Simulation summary

r2SCAN+rVV10 predicts that boron-doped wurtzite AlN (16.7% of cation sites) (uniform switching path through layered-hexagonal, (0001) film, ε_biax = -1%, one quasirandom Al40B8N48 cell) (remark: not checked against measurements) has a ferroelectric switching barrier of 402.9 meV per formula unit and a ΔE(reversed − initial), same dopant site occupancy of 1.3 meV per formula unit.